Co2VSe4 (C2/m)
functional: r2SCAN meta-GGA
slope of ln(magnetic moment) vs. ln(volume): 0.99
bulk modulus (K): 88.0 GPa

Y6MnTe2 (P-62m)
functional: r2SCAN+rVV10
slope of ln(magnetic moment) vs. ln(volume): 0.40
bulk modulus (K): 56.5 GPa

LaYFe2Si4 (Pm)
functional: r2SCAN meta-GGA
slope of ln(magnetic moment) vs. ln(volume): 4.07
bulk modulus (K): 96.2 GPa

tetragonal PdNi2Mg3 (P4/mmm)
functional: r2SCAN meta-GGA
slope of ln(magnetic moment) vs. ln(volume): 2.20
bulk modulus (K): 98.2 GPa

monoclinic FeMn3P4 (Pm)
functional: r2SCAN meta-GGA
slope of ln(magnetic moment) vs. ln(volume): 2.45
bulk modulus (K): 126 GPa

monoclinic Pt4FeNb (C2/m)
functional: r2SCAN meta-GGA
slope of ln(magnetic moment) vs. ln(volume): 0.63
bulk modulus (K): 243 GPa

orthorhombic Al6Ni5Fe (Cmmm)
functional: r2SCAN meta-GGA
slope of ln(magnetic moment) vs. ln(volume): 1.61
bulk modulus (K): 170 GPa

tetragonal CoMgY2C (P4/mmm)
functional: r2SCAN meta-GGA
slope of ln(magnetic moment) vs. ln(volume): 2.33
bulk modulus (K): 83.8 GPa

clinopyroxene FeNaGe2O6
functional: r2SCAN+U
slope of ln(magnetic moment) vs. ln(volume): 0.04
bulk modulus (K): 85.3 GPa

monoclinic Ca3Sr8 (C2/m)
functional: r2SCAN meta-GGA
slope of ln(magnetic moment) vs. ln(volume): 2.58
bulk modulus (K): 13.1 GPa

tetragonal Pd6CrSc (P4/mmm)
functional: r2SCAN meta-GGA
slope of ln(magnetic moment) vs. ln(volume): 0.55
bulk modulus (K): 161 GPa

Ta2Co3Au2 (R-3m)
functional: r2SCAN meta-GGA
slope of ln(magnetic moment) vs. ln(volume): 2.58
bulk modulus (K): 174 GPa

cubic Bi4Pt3Ce3 (I-43d)
functional: r2SCAN+rVV10
slope of ln(magnetic moment) vs. ln(volume): 2.28
bulk modulus (K): 78.5 GPa
measured: bulk modulus = 95 GPa (approximate, low-temperature limit (T to 0 K), neutron diffraction under pressure)

orthorhombic MnSbS3 (Pnma)
functional: r2SCAN+rVV10
slope of ln(magnetic moment) vs. ln(volume): 0.18
bulk modulus (K): 37.7 GPa

monoclinic AgBa2 (C2/m)
functional: r2SCAN meta-GGA
slope of ln(magnetic moment) vs. ln(volume): 0.10
bulk modulus (K): 13.1 GPa

orthorhombic Pt2IrV3 (Imma)
functional: r2SCAN meta-GGA
slope of ln(magnetic moment) vs. ln(volume): 6.11
bulk modulus (K): 238 GPa